Simulation summary

Crystal & Symmetry & System & Method & Result \\
\hline
AlSr3LiSb2Se2 & P21/c & - & an optimally tuned hybrid with spin-orbit coupling & calculated band gap 1.6 eV \\
Ca3NTe & Pm-3m & (100) face & r2SCAN & γ_surf 0.2 J/m² \\
SnRh6U & P4/mmm & (110) face & r2SCAN & γ_surf 1.9 J/m² \\
Cr2IrPt & Cmcm & - & r2SCAN & formation energy per atom -0.3 eV/atom \\
AlGaHf2 & Amm2 & (001) face & r2SCAN & γ_surf 1.8 J/m² \\
Ta16Al7BeO48 & Cmmm & - & r2SCAN & bulk modulus K 252 GPa \\
CuYS2 & Pnma & - & r2SCAN & formation energy per atom -1.6 eV/atom \\
Zn7Mg4O11 & R-3m & - & HSE06 & calculated band gap 3.8 eV \\